* surface step SiF2I(ads) → SiF2(ads) + I(ads) on CsCl-structured RuSi(110) with mixed Ru/Si termination: harmonic transition-state theory on rev-vdW-DF2 (remark: this method missed its lab check on barriers) log10 of the forward rate constant in s⁻¹ (200 °C) 10.3, log10 of the forward rate constant in s⁻¹ (300 °C) 10.7, log10 of the forward rate constant in s⁻¹ (400 °C) 11.0, log10 of the backward rate constant in s⁻¹ (300 °C, per site at unit coverages) 9.4
* TiO2:Al (α-PbO2 structure, 2 Al_Ti and 1 V_O in the 16-f.u. cell), one quasi-random realization, no residual stress: HSE06 on r2SCAN+rVV10 geometries (remark: the same calculation in r2SCAN+rVV10 missed its lab check; these methods wrongly put other TiO2 phases below rutile; the α-PbO2-type cell's phonons weren't tested) energy relative to the rutile phase 36.1 meV per formula unit